Calculated properties

Q: What does PBEsol give for CoBa2Se2O6Cl2 (space group Pnnm, #58) (uniaxially strained by -0.5% along [010]) (remark: doubtful)?
A: The mean electron mass is 5.49 electron masses.